DD-PBE0 on HSE06 geometries predicts that the zirconium–beryllium complex (Zr_Al–Be_Al) in wurtzite aluminum nitride (charge +1, spin 1/2, about C1 symmetry, nucleus: Zr with 5 N at 2.02 to 2.90 Å, part of the defect, 3.79 Å from the atom with the most spin) (remark: the isotropic part is numerically unsure by about 3 MHz; the isotropic part lacks core polarization) has an isotropic hyperfine parameter a for zirconium-91 of 0.27 MHz.